Computed values

According to PBE0-D3(BJ)//ωB97X-D3(BJ), the electron-attachment-induced cleavage of vapor-phase SiCl(SH) into neutral Si(SH) and the atomic chlorine anion (remark: not checked against measurements) has a thermodynamic threshold (T = 0 K) of 0.77 eV.
At the r2SCAN-D4//ωB97X-D3(BJ) level, the electron-attachment-induced cleavage of vapor-phase SiFI2 into neutral SiI2 and the atomic fluorine anion (remark: not checked against measurements) shows a thermodynamic threshold (T = 0 K) of 1.62 eV.